DFT results

At the r2SCAN level, a (10-1)-oriented surface of monoclinic NO3Zr8 (space group #10) shows a surface energy of 2.00 J/m2.